Calculated properties

Compound & System & Functional & Remark & Bader partial charge on the lanthanum atom [e] & Overall QTAIM (Bader) charge of the ligands [e] & Distance the La atom is displaced outwards [Å] & d$_{min}$(La–surface) [Å] & Number of unbroken bonds between the La atom and the surface \\
\hline
LaF$_{3}$(0001) & top La atom (originally bonded to 9 F) carrying 3 Me2amd (the surface has 3 F fewer; Me2amd = N,N'-dimethylacetamidinate), 1.33 nm² surface cell & r²SCAN+rVV10 & a state may be metastable; crowded by its periodic images & 2.34 & -1.99 & 0.38 & 2.45 & 7 \\